We ran r2SCAN on YPtAl2 (Cmcm) and found that its average volume per atom is 19.0 A^3/atom. We ran r2SCAN on Ni2IrZn8 (C2/m) and found that its average volume per atom is 13.0 A^3/atom.